DFT results

TiNiGa(10-10) surface (space group P-62m), 5.8 Å film / SevenNet-0 (machine-learned potential) / surface energy: 1.82 J/m²
Mg5Hf3 (space group P4/mmm), Pb substituting for Mg (site 3 of 3), 1 in 20 / DFT (PBEsol) (remark: doubtful) / substitution energy: -0.28 eV
HfPd5In4(110) surface (space group P4/mmm), 9.4 Å film / r2SCAN+D3(BJ)-ATM+SOC (remark: doubtful) / density of states within about 0.2 eV of the Fermi level: 0.394 states/eV per atom
Nb5V3C3N5 (space group P3m1) / HSE06 hybrid DFT / energy of formation: -0.85 eV per atom